{"formula": "methylated amorphous SiO2 (a model of SiOCH), with 2.8 Si-CH3 and 1.4 OH per nm²", "case": "reaction O-H* + Hf(NMe2)4 → O-Hf(NMe2)3* + HNMe2 (Hf(NMe2)4 = tetrakis(dimethylamido)hafnium) at a full inhibitor layer of bis(dimethylamino)dimethylsilane (bound by SiMe2(NMe2)2 + H* → SiC4H12N* + C2H7N; 0.7 per nm²), 1.45 nm² cell", "xc": "rev-vdW-DF2//r2SCAN+rVV10", "remark": "not checked against measurements; one patch of a glass that a learned potential made; the slab may have a lower form; the top may be a constrained point on the way into the layer", "transition-state energy (relative to the separated reactants) [eV]": -0.25}